Simulation summary

- Y₂HfSiO₇ (space group #8): DFT-PBEsol minimum interatomic distance 1.635 Å
- Na₂ThF₆ (101̄0) surface (space group #189), slab thickness = 20.7 Å: DFT-HSE06 valence band maximum below the vacuum level 9.4 eV
- TiVS₂Se₂, atomically thin sheet: DFT-PBE near-Fermi-level density of states (DOS, window half-width ≈ 0.4 eV) 0.506 states/eV per atom, spin polarization near the Fermi level 22.86 %, largest local spin magnetic moment μ_spin 0.524 μB
- B2NP (space group R3m), (11-20) surface, 7.3 Å film: DFT-PBE CBM depth below vacuum 4.8 eV
- Hg2SeTe (space group P3m1), (11-20) surface, 8.9 Å film: DFT-PBEsol valence band maximum below the vacuum level 5.2 eV
- In₂AlGaO₆ (space group #187), neutral V(O) (next to 3 Ga), 30-atom simulation cell, with respect to the elemental phases: DFT-PBEsol E_form 4.4 eV
- InAlAsBi (112̄0) surface (space group #160), slab thickness = 20.1 Å: HSEsol calculated direct gap Eg,dir 0.593 eV
- NiCu₅ (space group #12): DFT-r2SCAN near-Fermi-level density of states (DOS, window half-width ≈ 0.2 eV) 0.393 states/eV per atom
- GaAlAsBi (space group R3m), (11-20) surface, 4.3 Å film: DFT-PBE average nearest-neighbour interatomic distance 2.519 Å, extent of the slab's atomic coordinates along the surface normal 3.145 Å, minimum interatomic distance 2.442 Å
- HfTi₃ (space group #44): DFT-PBEsol near-Fermi-level density of states (DOS, window half-width ≈ 0.4 eV) 1.234 states/eV per atom
- In₂Ga₃AlSb₆ (space group #8): PET-OMat-S (machine-learned potential) formation energy -0.1 eV per atom
- GeSi₃O₈ (space group #65): HSE06@PBE calculated largest Eg near the Fermi energy 6.073 eV, calculated E_gap (HOMO-LUMO) 6.073 eV
- HfZrSe₃Te (space group #156), Sb(Te), sublattice concentration 1/4: r²SCAN+D3(BJ) lattice constant a 3.790 Å, unit-cell edge length c 12.74 Å, avg. dopant–NN distance (3 neighbors) 2.935 Å, change in average atomic volume -0.770 %
- Fe₂GeSi (100) surface (space group #4), slab thickness = 9.1 Å: DFT-PBE work function 4.4 eV
- Fe₄CoPdNi₂ (space group #38), neutral Fe(Pd), 32-atom simulation cell, with respect to the elemental phases: DFT-PBEsol E_form 0.3 eV
- GaAl₃PSb₃ (010) surface (space group #8), slab thickness = 8.5 Å: DFT-PBEsol CBM depth below vacuum 4.2 eV